Calculated properties

formula	space group	case	theory	remark	result
amorphous InGaZnO4 with a surface OH density of 6.9 nm⁻²	-	band of the Si-O stretch of O bonded to Ga and Si (one mode per cell) at the reacting site after the step O-H* + Si2Cl6 → O-Si(SiCl3)Cl2* + HCl (SiCl3 = trichlorosilyl), 1.2 nm² surface cell	r2SCAN+rVV10	one small patch, and a learned potential made the glass; the product may have lower forms	mean length of the stretching bonds 1.589 Å; Cartesian force constant between the bond's two atoms (along the bond) 33.6 eV/Å²
C2H6* → C2H5* + H* on the Si/Ti-terminated C54-TiSi2(131) surface (lattice parameters a < b < c)	-	-	harmonic transition-state theory on optB88-vdW//rev-vdW-DF2	the same calculation in rev-vdW-DF2 missed its lab check on barriers; the barrier may be too low, as DFT didn't follow the whole path	log10 of the forward rate constant in s⁻¹ (200 °C) 3.4; log10 of the forward rate constant in s⁻¹ (300 °C) 4.8; log10 of the forward rate constant in s⁻¹ (400 °C) 5.8; log10 of the backward rate constant in s⁻¹ (300 °C, per site at unit coverages) 7.8; log10 of the reaction probability per collision from the gas (300 °C) -5.1
hydroxylated m-HfO2(-111) with 2.3 terminal OH, 2.3 bridging OH and 2.3 H2O per nm²	-	C atom (in C12H33HfN4; bonded to 3 H and N; C-N 1.47 Å) of reacted Hf(NEtMe)4 (turned into C12H33HfN4 (with H from the slab, on Hf and O)), adsorbate coverage of 0.76 per nm²	r2SCAN on r2SCAN+rVV10 geometries	other products may be lower	Bader charge of C (ground state) 0.31 e; Bader charge of C (with the core hole, counting its charge) -0.79 e; adsorbate's gain of Bader electrons with the core hole (which overstates the charge transfer) 0.09
a-InGaZnO (In:Ga:Zn = 10:1:1)	-	O atom (bonded to 2 In and 1 Zn; to 3 In and 1 Zn without the defect; 2.74 Å from the defect) at an O vacancy (charge 0; the missing O was bonded to 4 In; nearest metals In at 1.4 Å, In at 2.1 Å, In at 2.2 Å, In at 2.5 Å and In at 3.8 Å)	DFT-r2SCAN	not checked against measurements; a learned potential made the glass; it may ionize in a larger cell; with the core hole its sign may differ	initial-state O 1s binding-energy shift (relative to its element's mean in the defect-free film) 0.26 eV; initial-state O 1s binding-energy shift (relative to the same atom without the defect) 0.16 eV
clean Rh(111)	-	ordered monolayer of the phosphonic acid C6H2F5O3P (R-PO(OH)2 → RPO3H* + ½ H2, R = pentafluorophenyl)	r2SCAN+rVV10 on rev-vdW-DF2 geometries	not checked against measurements; a small difference, which magnifies errors	reaction energy per added molecule (on going from 2.68 to 3.22 per nm², negative if favourable) -2.8 eV; reaction energy per added molecule (on going from 3.22 to 4.02 per nm², negative if favourable) -2.8 eV
Al8SbAs7	F-43m	Co on Al's site, an ordered alloy, on the 16e site with 3 As + 1 Sb neighbours at a mean 2.49 Å	DD-RSH-CAM	may be too deep; less sure for a partly filled d or f shell; a less sure level; this method missed its lab check	transition level above valence band (0/-1) 0.49 eV; transition level below conduction band (0/-1) 1.29 eV
H loss from SiHCl3* to give SiCl3* and H* on the Si-terminated (112) facet of tetragonal-phase MoSi2 already carrying 5.6 I adatoms per nm²	-	supercell area of 1.24 nm²	optB88-vdW//rev-vdW-DF2	the same calculation in rev-vdW-DF2 missed its lab check on clean surfaces' barriers; the surface itself rearranges; the barrier may be too high, as the path starts above the reactants' lowest state; the layer rearranges into a higher form than its reference, and a lower one may exist; the search may have missed a lower arrangement of the layer	activation barrier from the adsorbed reactant 2.25 eV
amorphous Ga-Zn oxide (Ga:Zn = 1:5)	-	Ga atom (bonded to 4 O; 2.34 Å from the defect) at interstitial H (charge -1; as a hydroxyl; nearest metals Ga at 2.3 Å, Zn at 2.6 Å, Zn at 2.7 Å, Ga at 2.7 Å and Ga at 3.4 Å)	HSE06 on r2SCAN geometries	such values missed their lab check; a learned potential made the glass; metals trap two of the electrons, and in HSE06 such forms are almost never as stable as charge +1	quadrupole coupling C_Q of ⁷¹Ga -13.8 MHz
4H-carborundum	P63mc, #186	As substituting for Si complexed with the H interstitial, quasi-cubic (k) Si site, total magnetic moment 0 μB for q = +2 and 1 μB for q = +1, metastable configuration for q = +2	DFT-HSE06	one charge is never the lowest (negative U); the pair isn't bound at some charges; the carrier changes its orbital on the way; one vibration describes it poorly; such barriers missed their lab check, and real ones can be far lower	classical capture barrier from the configuration-coordinate curves (hole capture at charge +1) 0.19 eV
attack of HF2⁻ on Si(OH)3-OAl(OH)2(H2O) (a cluster representing aluminum silicate) that breaks the Si–O bond in water	-	with 3 extra explicit water molecules and 1 M etchant, via an associative route	ωB97M-V/SMD//B3LYP-D4	this method missed its lab check; includes the metal's uptake of water; the metal may hold too few waters; forms with a further bridge, which can be much lower, were left out	electronic energy of the reactant complex relative to the separated reactants -113.7 kJ/mol; electronic energy of the first transition state relative to the separated reactants (Si-F forms) -68.2 kJ/mol; electronic energy of the first intermediate relative to the separated reactants (adduct) -69.5 kJ/mol
a-InGaZnO (In:Ga:Zn = 5:1:3)	-	Zn atom (neighbours O at 1.99, 2.03, 2.04 and 2.21 Å; H at 1.66 Å; nearest metal In at 2.99 Å; 1.66 Å from the defect) at an O vacancy holding one H (charge -1; as H on metal; the missing O was bonded to 3 In and 1 Zn; nearest metals In at 1.6 Å, In at 2.0 Å, Zn at 2.1 Å, In at 2.7 Å and In at 3.4 Å)	LAK ΔSCF on r2SCAN geometries	not checked against measurements; a learned potential made the glass; it may ionize in a larger cell; metals trap two of the electrons, and in HSE06 such forms are almost never as stable as charge +1; without the cell's charged background, about 0.2 eV higher per unit of positive charge	core-level Zn 2p binding-energy shift (relative to its element's mean in the defect-free film) -0.29 eV
clean hexagonal La2O3(0001)	-	O atom (bonded to C; O-C 1.15 Å) of intact adsorbed Mo(CO)6, adsorbate coverage of 0.83 per nm²	r2SCAN on r2SCAN+rVV10 geometries	a bond of the surface opens	Bader charge of O (ground state) -1.15 e
α-PdCl2 (110)	-	reaction Pd* + 2 Cl* + 2 C2H6(g) → Pd vacancy + Pd(C2H5)2(g) + 2 HCl(g) at a top Pd atom (originally bonded to 4 Cl), 1.55 nm² supercell	RPBE//r2SCAN+rVV10	r2SCAN+rVV10 missed its lab check on which materials etch	overall reaction energy per atom removed 3.85 eV
zincblende indium monophosphide	F-43m, #216	N substituting for P complexed with the H interstitial, charge 0, C3v symmetry, local vibrational mode: the highest of 4, mainly a stretch of N-H	DFT-r2SCAN	-	harmonic wavenumber 3053 cm-1; harmonic wavenumber (64-site cell, one k-point) 3052 cm-1; harmonic wavenumber (D in place of the defect's H) 2230 cm-1; harmonic wavenumber (¹⁵N in place of ¹⁴N at the defect's N) 3046 cm-1
HCl adsorption on the Ru/Si-terminated CsCl-type RuSi(110) surface bearing 6.2 P per nm²	-	supercell area of 0.97 nm²	optB88-vdW//rev-vdW-DF2	the same calculation in rev-vdW-DF2 missed its lab check on clean surfaces; it binds differently on the clean surface	change in adsorption energy from the clean surface (positive if weaker) -0.06 eV
HfO2/SiO2 on Si(110)	-	Si atom (bonded to 4 O at 1.60 to 1.73 Å; 2.3 Å from the defect's centre; 1.1 Å into the amorphous SiO2 from the Si/SiO2 interface at the channel's lower face) at interstitial H (charge +1; 1.5 Å into the amorphous SiO2 from the Si/SiO2 interface at the channel's lower face) in a stack	r2SCAN ΔSCF on HSE06 geometries	atoms' shifts narrowly missed their lab check; one small model of the interface; the frozen core made Si's shifts 12% too large in test molecules	core-level Si 2p binding-energy shift (relative to the same atom without the defect) 1.07 eV
nitrogen on the oxygen site with added hydrogen near the interface of a-HfO2 on a-In3GaZn2O8	-	0.5 Å into the a-In3GaZn2O8 from interface 1	DFT-r2SCAN	one site in one model; a metastable level in HSE06; the glass itself may hold the carrier; the passivant doesn't stay bonded at the defect; includes a wider rearrangement of the stack; the same calculation in HSE06 missed its lab check	transition level above valence band of amorphous In3GaZn2O8 (+6/+5) 0.87 eV; transition level above valence band of amorphous In3GaZn2O8 (+3/+2) 0.40 eV; transition level above valence band of amorphous In3GaZn2O8 (+2/+1) 0.18 eV
the reaction Ir(C2H4)2(Cp)* → Ir(C2H4)2* + (Cp)* on Ir(211) precovered with 7.7 NH per nm²	-	1.82 nm² cell	harmonic transition-state theory on optB88-vdW//rev-vdW-DF2	the same calculation in rev-vdW-DF2 missed its lab check on clean surfaces' barriers; may be too fast, as any rise to the separated fragments isn't counted	log10 of the reaction probability per collision from the gas (300 °C, if the layer doesn't block it) -1.5
surface obtained by adding 11.2 H atoms per nm² to the bare (100) face of TiN	-	recoil ejection of NH3 from the surface, 0.71 nm² cell, 0 K, one simulation of a 1.129 eV kick along the outward normal to the whole NH3 unit, which is anchored by 1 N-Ti bond and whose N sits 0.49 Å below the top atom	r2SCAN molecular dynamics	may be off, as the trajectory didn't conserve energy well	force pulling the NH3 back (at 16.3 fs) 0.84 eV/Å; force pulling the NH3 back (at 34.3 fs) 0.52 eV/Å; force pulling the NH3 back (at 61.3 fs) 0.19 eV/Å; force pulling the NH3 back (at 92.8 fs) 0.07 eV/Å; force pulling the NH3 back (at 127.3 fs) 0.03 eV/Å
Nb interstitial in a-Si3N4	-	+4 charge state, Fermi level at the middle of the gap, averaged over supercells using the most stable site in each	HSE06 on r2SCAN geometries	not checked against measurements; a learned potential made the glass; the guest binds to a flaw of the glass in some cells	solution energy (against a free Nb atom) -1.98 eV
H3PO4-mediated hydrolytic cleavage of the Si–Si bond of the silicon model cluster SiH(OH)2-SiH3 in water	-	direct reaction in 1 M etchant without forming an adduct, 3 extra explicit solvent waters	ωB97M-V/C-PCM//B3LYP-D4	this method missed its lab check	Gibbs energy of the reactant complex relative to the separated reactants (25 °C) 21.2 kJ/mol; Gibbs energy of the transition state relative to the separated reactants (Si-O forms, Si-Si breaks and 2 H transfers, 25 °C) 102.6 kJ/mol; Gibbs energy of the product complex relative to the separated reactants (25 °C) -97.6 kJ/mol
substitutional Ni on the Ru sublattice at the Σ7 (321)/[-111] STGB in CsCl-type RuAl	-	replacing the least crowded ruthenium atom, one solute atom for every 1.00 nm²	DFT-r2SCAN	not checked against measurements	segregation energy from a substitutional site in bulk RuAl (negative if bound) 0.55 eV
α-aluminum(III) oxide	-	Ge substituting for Al complexed with an O self-interstitial, charge 0, spin 1/2, about C1 symmetry, nucleus: Al with 6 O at 1.82 to 2.13 Å, 1.85 Å from the atom with the most spin	DFT-HSE06	this charge is never the stable one; the isotropic part lacks core polarization	isotropic ²⁷Al hyperfine coupling a -14.1 MHz; axial ²⁷Al hyperfine coupling b (A∥ = a + 2b) 0.83 MHz
the reaction Mo((CH3)3CN)2(N(CH3)2)2* → Mo((CH3)3CN)2(CH3NCH2)(N(CH3)2)* + H* on Mo(321) precovered with 3.0 N(CH3)2 per nm²	-	1.67 nm² cell	harmonic transition-state theory on RPBE//rev-vdW-DF2	the program warned about an electronic state; an adsorbed state may be short-lived; may be too fast, as any rise to the separated fragments isn't counted; further bonds break past the saddle; the reactant is unbound in this method, so this means little	log10 of the forward rate constant in s⁻¹ (200 °C) -67.1; log10 of the forward rate constant in s⁻¹ (300 °C) -54.3; log10 of the forward rate constant in s⁻¹ (400 °C) -45.4
MFM capacitor at V = 0 (film: Pca21 Hf0.5Zr0.5O2 (001), both electrodes: Mo (110))	-	t = 8 cation planes, ordered alloy, bcc Mo lattice-matched to the film by strain, abrupt single-domain model, P counted from cubic fluorite and pointing bottom to top, interstitial O between planes 3 and 4 (cation planes, from the bottom), one per 79 Å² of interface, uncharged cell	PBEsol on r2SCAN+rVV10 geometries	not checked against measurements	formation energy of the added O (relative to O2 at 0 K, uncorrected) 1.29 eV
low-cristobalite SiO2(101) with surface chlorine at an areal density of 4.9 nm⁻²	-	O atom (in O3; bonded to 2 O) of reacted O3 (turned into ClO3 (with Cl from the slab, on Si)), adsorbate coverage of 0.61 per nm²	r2SCAN ΔSCF on r2SCAN+rVV10 geometries	not checked against measurements; other products may be lower; less sure, as electrons probably drifted into a level that the hole pulls down	core-level O 1s binding-energy shift (relative to O bonded to 2 O in gaseous O3) -5.55 eV; final-state (screening) part of the O 1s shift (relative to O bonded to 2 O in gaseous O3) -2.69 eV
β-gallium sesquioxide	C2/m, #12	Sr substituting for Ga, octahedrally coordinated Ga site, q = -1, defect density 1e20 cm⁻³, without phonon-carrier scattering	PBEsol (partly with r2SCAN force constants) + T-matrix and Boltzmann transport	the same calculation in r2SCAN missed its lab check on dopants that give free carriers	mean phonon-defect scattering rate from the mass change alone (1.5 THz) 0.036 ns⁻¹; mean phonon-defect scattering rate from the mass change alone (2 THz) 0.15 ns⁻¹; mean phonon-defect scattering rate from the mass change alone (3 THz) 1.0 ns⁻¹; mean phonon-defect scattering rate from the mass change alone (4 THz) 4.9 ns⁻¹; mean phonon-defect scattering rate from the mass change alone (6 THz) 2.9 ns⁻¹
Al2 As1 Sb1	P-4m2, #115	K interstitial, ordered phase of the alloy	DD-RSH-CAM	a lower state may be missing; this method missed its lab check	highest stable charge 1 e; lowest stable charge 0.00 e
clean, distorted cubic TaN(100) surface	-	Ga atom (bonded to 3 C, and to N of the surface) of intact adsorbed GaEt3, adsorbate coverage of 0.65 per nm²	PBEsol ΔSCF on r2SCAN+rVV10 geometries	its lab check passed, but had no case like this; the thin slab distorts; the surface is metastable, as it has a lower form; the slab is probably too thin, so it may be 0.4 eV off; its calibration, in a metal, may not carry over	core-level Ga 2p3/2 binding energy (from the Fermi level, calibrated to one measured line) 1116.89 eV
otherwise H-covered Si(001)-2×1	-	reaction Sb(CH3)3(g) → Sb(CH3)2* + CH3* (dissociative adsorption) at the two atoms of one dimer (bare Si and bare Si), 2.36 nm² cell	transition-state theory on rev-vdW-DF2//r2SCAN+rVV10	r2SCAN+rVV10 missed its lab check on barriers	log10 of the rate constant of crossing the barrier in s⁻¹ (from the adsorbed state, 800 °C) 6.5; log10 of the rate constant of crossing the barrier in s⁻¹ (from the adsorbed state, 1000 °C) 7.5
pristine (101) facet of anatase TiO2	-	Cl atom (bonded to Mo, and to Ti of the surface; Cl-Mo 2.43 Å, Cl-surface Ti 2.65 Å) of intact adsorbed MoOCl4, adsorbate coverage of 0.86 per nm²	PBEsol ΔSCF on r2SCAN+rVV10 geometries	not checked against measurements; partly dissociated, with a bond stretched by over 18%; at best metastable, as a reacted form is lower	core-level Cl 2p3/2 binding-energy shift (relative to Cl bonded to Mo in gaseous MoOCl4) -1.72 eV
splitting of surface-bound CH2C(CH2)NH2 into surface-bound CH2C(CH2)NH and one hydrogen adatom on the nickel/silicon-terminated (010) face of NiSi (b the shortest axis, c the longest)	-	-	rev-vdW-DF2	-	N-H distance in the transition state (breaking bond) 1.41 Å; magnitude of the transition state's imaginary frequency (rigid slab) 1386 cm-1; net Bader charge on the adsorbate in the transition state -1.15 e; zero-point correction to the forward barrier -0.21 eV